DFT results

[PBEsol+D3] Rb3SbF6 (R3): V/N = 20 A^3/atom